Computed values

Formula, Symmetry, System, experiment, Method, Result
Ta₂O₅, #65, "(010) face, 13.0 Å film", -, DFT-r2SCAN, ionization potential (IP) 5.87 eV
Mg₂VBr₆, #162, "Cd_Mg, 1 in 6", -, BLYP, total spin magnetic moment of the cell 9 Bohr magnetons; max. atomic spin moment ms 2.683 Bohr magnetons
CdSnO3, -, "(0001) film, about 15 Å thick (on the ordered crystal's own axes), with Zn for the outermost Cd", -, DFT (LDA), electron affinity (EA) 5.69 eV
c-BAs, -, -, band gap = 1.82 eV (zincblende), DFT-PBEsol, calculated electronic band gap 1.08 eV
Ti₃Pd₅, #123, "Sc_Ti (next to 10 Pd and 4 Ti), 1 in 12", -, DFT-PBE, density of electronic states g(E) within roughly 0.4 eV on either side of the Fermi level 0.778 states/eV per atom
ordered Hf₀.₅Zr₀.₅O₂, #115, -, -, GLLB-SC, calculated maximum bandgap in the neighbourhood of the Fermi energy 7.443 eV; calculated energy of the lowest unoccupied state relative to the highest occupied state 7.443 eV
CuAl₂S₄, -, "neutral Vac_S (next to 3 Cu) in a sheet, 28-atom cell", -, DFT-PBEsol, out-of-plane distance between the outermost atoms 9.161 angstrom; average nearest-neighbor outward relaxation at the defect site 0.563 angstrom; greatest distance moved by any host atom 0.563 angstrom
HfMoSi, #62, "(001) face, 4.1 Å film", -, DFT-PBEsol, electron work function 4.44 eV
ordered Ge₀.₁Si₀.₉, #8, -, -, GFN1-xTB (tight binding), calculated maximum bandgap in the neighbourhood of the Fermi energy 0.497 eV; calculated energy of the lowest unoccupied state relative to the highest occupied state 0.497 eV
ordered SnSe₀.₅Te₀.₅, #166, -, -, SevenNet-l3i5 (machine-learned potential), cell volume per atom 30.1 Å3/atom
NaCl-type SnSe, -, "(110) face, 10.6 Å film", -, PET-OMat-S (machine-learned potential), E_surf 0.36 J/m^2
HfZrTi4N6, C2/m, "(100) surface, 9.2 Å film", -, DFT-PBEsol, electron work function 3.39 eV